{"formula": "reaction SiH3N(CH3)2* → N(CH3)2* + SiH3* on Ni/Si-terminated NiSi(111) precovered with 1.9 (Cp) per nm²", "case": "1.54 nm² of surface per periodic cell", "xc": "rev-vdW-DF2", "remark": "this method missed its lab check on clean surfaces' barriers; an adsorbed state may be short-lived; a lower path, on which other bonds change too, may exist", "intrinsic activation energy of the surface step, from the adsorbed reactant [eV]": 0.39}
{"formula": "reaction MoCp(CO)2(NO)* → MoCp(CO)2* + NO* on Mo(321) precovered with 1.8 (Cp) per nm²", "case": "1.67 nm² of surface per periodic cell", "xc": "r2SCAN+rVV10//rev-vdW-DF2", "remark": "the same calculation in rev-vdW-DF2 missed its lab check on clean surfaces' barriers; an adsorbed state may be short-lived; the saddle has no imaginary mode on a rigid slab", "intrinsic activation energy of the surface step, from the adsorbed reactant [eV]": 1.02}
{"formula": "the reaction Rh(EtCp)(CO)2* → Rh(EtCp)(CO)* + CO* on Rh(111) precovered with 5.7 NH per nm²", "case": "1.57 nm² cell", "xc": "RPBE//rev-vdW-DF2", "intrinsic activation energy of the surface step, from the adsorbed reactant [eV]": 0.20, "E_TS − E(gas-phase reactant) [eV]": 0.04, "E_TS(covered) − E_TS(clean), both relative to the gas phase [eV]": 1.29}
{"formula": "reaction HMe-amd* → Me-amd* + H* on Al/Cu-terminated θ-CuAl2(101)", "case": "HMe-amd: N,N'-dimethylacetamidine, Me-amd: N,N'-dimethylacetamidinate", "xc": "RPBE//rev-vdW-DF2", "intrinsic activation energy of the surface step, from the adsorbed reactant [eV]": 1.01, "E_TS − E(gas-phase reactant) [eV]": 0.51}